First-principles data

We ran HSE06 on copper substituting for manganese in L21 MnCo2Al (1 out of 8) (remark: doubtful: it includes the strain energy of another functional's geometry) and found that its ΔE_sub is 0.2 eV. We ran PBEsol on a (001) film of Co2PtNi2 (about 8 Å thick ({110} on the underlying tetragonal axes), with Mn for the outermost Co) and found that its average nearest-neighbor distance is 2.445 Å, its vertical distance between the top and bottom atoms is 7.271 Å and its substituent–host nearest-neighbor distance in the film is 2.447 Å. When Sn substituting for V in VRh3 [Pm-3m] (1 in 8) is calculated with PBEsol, the ΔE_sub is 0.3 eV. We ran SevenNet-0 (machine-learned potential) on neutral oxygen in an interstitial position in ScZr2ZnN [P4/mmm] (relative to the pure elements, supercell of 30 atoms) and found that its defect formation energy is -4.8 eV. When the (0001) face of Sc4Pd2Al [R-3m] (14.7 Å thick) is calculated with r2SCAN, the density of states within about 0.2 eV of the Fermi energy is 0.610 states/eV per atom. We ran PBEsol on a thin film exposing the (001) face of Sc2ZrN3 (approximately 10 Å thick, {110} in cubic notation, with indium replacing the outermost scandium) and found that its average nearest-neighbor distance is 2.188 Å, its vertical distance between the top and bottom atoms is 8.567 Å and its substituent–host nearest-neighbor distance in the film is 2.283 Å. We ran LDA on the (10-11) face of Co5Ge3 [P63/mcm] (5.6 Å thick) and found that its density of states within about 0.2 eV of the Fermi energy is 1.465 states/eV per atom, its near-E_F spin polarization is -50.85 % and its largest local magnetic moment (spin contribution) is 1.275 μB. When the (101) face of LaSc2In3 [P4/mmm] (10.3 Å thick) is calculated with r2SCAN, the work function is 3.5 eV.